{"formula": "Mg at the Σ11 (113) symmetric tilt boundary about [1-10] in fcc Cu", "case": "substituting for Cu, 3.14 solute atoms per nm²", "xc": "r2SCAN meta-GGA", "smallest distance between an magnesium atom and any copper atom [Å]": 2.57, "Bader charge of the Mg solute [e]": 1.59, "increase in normal expansion over the pure, solute-free grain boundary [Å]": 0.13}